First-principles data

| Formula | Space group | System | Functional | Result |
|---|---|---|---|---|
| In2PAs | Pm | +1% biaxial strain in the (001) plane | DFT-PBEsol | maximum distance from In to its first-shell neighbors 2.644 Å; strain perpendicular to the (001) plane -0.635 % |
| Al₅InAs₃P₃ | P1 | - | DFT-PBEsol | maximum distance from In to its first-shell neighbors 2.615 Å |
| Na₅InS₄ | P2₁/m | biaxially strained by +1.5% in the (010) plane | DFT-PBEsol | maximum distance from In to its first-shell neighbors 2.493 Å; strain perpendicular to the (010) plane -1.285 % |
| Cd₃In | Immm | ε_[100] = -0.8%, uniaxial | DFT-PBEsol | maximum distance from In to its first-shell neighbors 3.233 Å; strain averaged over the two transverse directions 0.246 % |
| Zr2NiAuIn | Cmmm | - | DFT-PBEsol | maximum distance from In to its first-shell neighbors 3.375 Å |
| In₂Ga₂As₃Sb | Pm | biaxially strained by +3% in the (001) plane | DFT-PBEsol | maximum distance from In to its first-shell neighbors 2.804 Å; strain perpendicular to the (001) plane -1.706 % |
| In₆Se₇ | P2₁/m | biaxially strained by +2.4% in the (001) plane | DFT-r2SCAN | maximum distance from In to its first-shell neighbors 3.278 Å; strain perpendicular to the (001) plane -2.369 % |
| ordered In₀.₅Ga₀.₅N | Cm | ε_[001] = -4.5%, uniaxial | DFT-PBEsol | maximum distance from In to its first-shell neighbors 2.152 Å; strain averaged over the two transverse directions 1.360 % |
| ordered In₀.₈Al₀.₂P | Imm2 | - | DFT-PBE | maximum distance from In to its first-shell neighbors 2.586 Å |
| ordered In₀.₅Ga₁.₅O₃ | Cm | ε_[001] = -1%, uniaxial | DFT-PBE | maximum distance from In to its first-shell neighbors 2.061 Å; strain averaged over the two transverse directions 0.467 % |
| InGaAlN₃ | Cmc2₁ | - | DFT-PBEsol | maximum distance from In to its first-shell neighbors 2.165 Å |
| InCu₇O₄ | C2/m | ε_[001] = -0.5%, uniaxial | DFT-PBE | maximum distance from In to its first-shell neighbors 2.536 Å; strain averaged over the two transverse directions 0.243 % |
| thortveitite-type indium digermanate | C2/m | ε_[100] = +1.6%, uniaxial | DFT-PBE | maximum distance from In to its first-shell neighbors 2.282 Å; strain averaged over the two transverse directions -0.568 % |
| Sc₂InAlN₄ | Cmmm | ε_[100] = -1%, uniaxial | DFT-PBE | maximum distance from In to its first-shell neighbors 2.341 Å; strain averaged over the two transverse directions 0.221 % |
| In₂PbP₂ | Cmcm | ε_[100] = -1.6%, uniaxial | DFT-PBEsol | maximum distance from In to its first-shell neighbors 3.173 Å; strain averaged over the two transverse directions 0.227 % |
| InBr | Cmcm | -1% uniaxial strain along [100] | rev-vdW-DF2 | maximum distance from In to its first-shell neighbors 3.851 Å; strain averaged over the two transverse directions 0.364 % |